With harmonic transition-state theory on optB88-vdW//rev-vdW-DF2, we obtain for the reaction Ru(dmpd)2* → Ru(CH3C(CH2)CHC(CH2)CH2)(dmpd)* + H* on Ru(10-15) (dmpd: 2,4-dimethylpentadienyl) (remark: the same calculation in rev-vdW-DF2 missed its lab check on barriers) a log10(k_f/s⁻¹) at 200 °C of 6.1, a log10(k_f/s⁻¹) at 300 °C of 7.2, a log10(k_f/s⁻¹) at 400 °C of 8.0, a log10(k_rev/s⁻¹) at 300 °C, per site at unit coverages of -6.7 and a log10 of the probability of reaction per surface impingement from the gas at 300 °C of 0.0.